Y at the Mo Σ3 (112) symmetric tilt GB with [1-10] tilt axis (bcc), Mo substitutional site, 1.4 Å off the boundary plane, 1 solute/0.73 nm² by r2SCAN meta-GGA (remark: this method missed its lab check) → segregation energy from a substitutional site in bulk Mo (negative if bound) -0.20 eV